First-principles data

| Compound | Space group | System | Method | Remark | Result |
|---|---|---|---|---|---|
| melt-quenched amorphous InGaZnO4 (quench rate 3 K/ps) | - | Zn atom (bonded to 3 O; to 4 O without the defect; 1.64 Å from the defect) at an O vacancy (charge 0; the missing O was bonded to 2 In and 1 Zn; nearest metals Zn at 1.6 Å, In at 1.9 Å, In at 1.9 Å, Ga at 3.3 Å and Zn at 3.6 Å) | r2SCAN | not checked against measurements; a learned potential made the glass; with the core hole its sign may differ | initial-state Zn 1s binding energy relative to the average for zinc in the defect-free film 1.00 eV; initial-state ΔBE(Zn 1s) vs. the same atom without the defect 0.93 eV |
| C2H4 adsorbed on the clean Mo(110) surface | - | coverage 0.89 per nm², intact | vdW-DF2 | at best metastable, as a reacted form is lower in r2SCAN+rVV10 | shortest C_ads–Mo_surf bond distance 2.25 Å |
| clean (0001) facet of Ru | - | methoxo(methyl)bis(methylcyclopentadienyl)hafnium adsorbed on a full inhibitor layer of butanethiol (bound by BuSH → C4H9S* + ½ H2; 5.7 per nm²), less one molecule per cell,, 1.57 nm² cell, gas at 10 Pa | transition-state theory on rev-vdW-DF2//r²SCAN+rVV10 | not checked against measurements; with estimated vibrations | log10 of the equilibrium fractional coverage of the molecular (non-dissociated) precursor state at 250 °C, ignoring its reactions -9.2 |
| reaction SiH2OC(CH3)(CHC(CH3)(O))* → acac* + SiH2* on Sc/Si-terminated ScSi(010) (axes c < a < b) | - | acac: acetylacetonate | rev-vdW-DF2 | not checked against measurements; the program warned about an electronic state | ΔE_rxn (species adsorbed separately) -0.47 eV |
| clean amorphous Al2O3 surface | - | surface Al atom (bonded to 3 O, and to C of the adsorbate; 0.2 Å below the adsorbate-free surface's top heavy atom) beside reacted AlMe2Cl (split into C2H6Al (on Al and O) and Cl (on Al)), coverage 0.90 per nm² | r²SCAN+rVV10 | one small patch, and a learned potential made the glass; other products may be lower | minimum bond distance r_min(Al–O) 1.68 Å; longest Al–O bond 1.78 Å; r(Al_surf–C_ads) 2.18 Å |
| CH3(ads) → CH2(ads) + H(ads) on Al-terminated Al3Ti(110) | - | - | harmonic transition-state theory on r²SCAN+rVV10//rev-vdW-DF2 | the same calculation in rev-vdW-DF2 missed its lab check on barriers | log₁₀ of the forward rate constant kf (s⁻¹) at 200 °C 3.6; log₁₀ of the forward rate constant kf (s⁻¹) at 300 °C 5.0; log₁₀ of the forward rate constant kf (s⁻¹) at 400 °C 6.0; lg(k_rev/s⁻¹) at 300 °C, site-normalised, unit coverages 6.3 |
| gaseous Hf(MeCp)Me(OMe)⁺ | - | cation of: methoxo(methyl)(methylcyclopentadienyl)hafnium | ωB97M-V//ωB97X-D3(BJ) | - | multiplicity of the most stable spin state 1 |
| a-SiO2 terminated by OH at an areal density of 4.1 nm⁻² | - | band of the Si-O stretch of OH bonded to Si (mixed with the motion of the slab's own bonds; the lower in wavenumber of 2 such; one mode per cell) at the reacting site before the step O-H* + Si(nPr)Cl3 → O-Si(nPr)Cl2* + HCl, 1.5 nm² cell | PBEsol | not checked against measurements; one small patch, and a learned potential made the glass; less sure, as it couples to atoms that were held; rough, from few k-points | infrared intensity per cell, sum of the two in-plane polarizations 77 km/mol |
| clean (0001) surface of ruthenium in comparison with amorphous SiO2 bearing 4.1 OH per square nanometer | - | initial uptake of bis(acetylacetonato)dicarbonylruthenium after the inhibitor aniline (100 Pa; a layer with a one-molecule gap in each cell wherever it stays), precursor at 10 Pa | transition-state theory on rev-vdW-DF2//r²SCAN+rVV10 (no better than guessing on published processes) | this method missed its lab check on sticking probabilities; first steps on ideal surfaces, not a film's selectivity; one patch of a glass that a learned potential made; the slab has a lower form; this approach missed its lab check on selectivity; uptake on Ru(0001) may be too high; uptake on SiO2 is rough | orders of magnitude by which uptake on Ru(0001) is faster than on SiO2 at 250 °C 11.5; orders of magnitude by which uptake on Ru(0001) is faster than on SiO2 at 350 °C 10.0 |
| gas-phase reaction ZnMe(OEt) → Zn(OEt) + Me | - | - | a collision-limit estimate on ωB97M-V//PBE0-D3(BJ) | not checked against measurements | log₁₀ of the upper-bound high-pressure-limit rate coefficient in s⁻¹ at 200 °C -17.6; log₁₀ of the upper-bound high-pressure-limit rate coefficient in s⁻¹ at 300 °C -11.4; log₁₀ of the upper-bound high-pressure-limit rate coefficient in s⁻¹ at 400 °C -7.1 |
| amorphous phase of MgSiO3 | - | reaction Mg-O + H2O → Mg-OH + H-O of one molecule with one Mg-O bond, at one 1.91 Å bond picked for a low transition state, with the attacked Mg bonded to 5 O, and the leaving O to 1 Si and 2 Mg at angles of 88° and 170° to the bond, in the product | r²SCAN+rVV10 | a learned potential made the glass; other bonds change too; the attacked bond doesn't fully break | Mg···O separation of the attacked centre and the leaving atom 2.15 Å; distance of the molecule's oxygen atom from the attacked magnesium atom 2.00 Å; d(O_molecule–H_transferred) 2.83 Å; interatomic distance between the departing O and the migrating H 0.98 Å |
| NiSi(010) (clean surface, Pnma indexing, b = shortest axis) | - | surface Si atom (bonded to 4 Ni and Si, and to Si of the adsorbate; 0.1 Å above the adsorbate-free surface's top heavy atom) beside reacted SiBr4 (split into Br3Si (on Ni and Si) and Br (on Si)), coverage 0.89 per nm² | r²SCAN on r²SCAN+rVV10 geometries | the thin slab distorts; the surface is metastable, as it has a lower form; other products may be lower | ground-state q_Bader(Si) 0.46 e; Bader charge on Si in the core-hole state, including the charge of the hole -0.67 e |
| diamond cubic Si | Fd-3m | interstitial Au, net spin 1 μB at charge 0 and 0 μB at charge -1, in a metastable form at charge -1 | HSE06 | one charge is never the lowest (negative U); such energies were too low in their lab check | photon energy of vertical emission on hole capture at charge -1, if radiative 1.13 eV |
| hexagonal MoSi2(10-11) surface (Si-terminated) containing one B-on-Mo point defect at a depth of 1.2 Å | - | B relaxes off the site | BEEF-vdW on rescaled rev-vdW-DF2 geometries | the same calculation in rev-vdW-DF2 missed its lab check on pure metals; a host atom moved far off its site; metastable, as the impurity lies lower away from the site | B-on-Mo defect formation energy E_f (chemical potentials: gas-phase BH3 − 3/2 H2 for B, elemental solid for Mo) 2.03 eV |
| β-Si3N4(0001) surface terminated with 6.0 OH nm⁻² and 6.0 NH nm⁻² | - | reaction O-H* + Mo(cht)(CO)3 → O-Mo(CO)3(cht·H)* (Mo(cht)(CO)3 = tricarbonyl(cycloheptatriene)molybdenum), 1.50 nm² cell | HSE06-D3(BJ)//r²SCAN+rVV10 | r2SCAN+rVV10 missed its lab check on barriers; the slab has a lower form | Ea from the adsorbed state 1.39 eV; transition-state energy referenced to the reactants at infinite separation 0.56 eV |
| gaseous NiH(SiHCl2)(CO)3 | - | - | ωB97X-D3(BJ) | - | magnitude of the dipole moment 2.22 D |
| CTa | Fm-3m | Cl bound to the Ta vacancy, Cl next to 5 Ta and 9 C, host C displaced off the lattice sites, including the vacancy's formation, Cl taken from HCl with release of H2, removed Ta referred to the pure element | RPBE on rescaled r²SCAN geometries | not checked against measurements | solution energy E_sol excluding zero-point energy 8.16 eV; energy of dissolution (r2SCAN ZPVE included) 8.17 eV |
| magnesium–selenium neutral-atom pair in isolation | - | lowest electronic state found, classical scattering by the repulsive part of the potential, by centre-of-mass energy | scalar-relativistic r²SCAN | not checked against measurements | transport cross section at 100 eV 3.15 Å²; transport cross section at 300 eV 1.81 Å²; transport cross section at 1000 eV 0.906 Å²; transport cross section at 3000 eV 0.413 Å² |
| the gas-phase dissociative electron attachment e⁻ + AlMe(NMe3) → Al(NMe3) + CH3⁻ | - | - | ωB97M-V//ωB97X-D3(BJ) | not checked against measurements | thermochemical onset at 0 K 3.03 eV |
| the gas-phase dissociative ionization e⁻ + C2H3Cl → CHCl + CH2⁺ + 2 e⁻ | - | parent molecule: chloroethylene | ωB97M-V//ωB97X-D3(BJ) | a ground state's spin is unsure | thermochemical onset at 0 K 17.30 eV |
| polar orthorhombic (Pca21) HfO2 with Sm on 6.25% of the cation sites and compensating vacancies on 1.56% of the O sites | - | stress-free, one quasi-random Hf30Sm2O63 cell, uniform polarization reversal through the tetragonal structure | r²SCAN+rVV10 | not checked against measurements; the tetragonal structure is distorted | ferroelectric switching barrier 72.3 meV per formula unit; ΔE(reversed − initial), same dopant site occupancy 29.6 meV per formula unit; spontaneous polarization Ps (half the switched charge along c) 48.8 μC/cm² |
| GaN(0001), with three Cl for every four top Ga atoms | - | surface Cl atom (bonded to 2 Ga; 0.3 Å below the surface's top heavy atom; one of 3 alike) | r²SCAN+rVV10 | the slab has an unscreened polarization field | minimum bond distance r_min(Cl–Ga) 2.30 Å; longest Cl–Ga bond 2.58 Å |
| (100)-oriented δ-ZnCl2 surface | - | vacancy left by removing a top Zn atom (originally bonded to 4 Cl) and 2 Cl, 1.82 nm² cell | RPBE//r²SCAN+rVV10 | not checked against measurements | change in energy once the other metal atoms can change sites -0.49 eV |
| the gas-phase abstraction WH2Cp2 + CH3 → WHCp2 + CH4 | - | - | ωB97X-D3(BJ) | - | length of the reacting W–H bond in the first reactant 1.70 Å; Mayer bond order of the reacting W-H bond in the first reactant 0.90; W partial charge in the first reactant (Hirshfeld scheme) 0.17 e |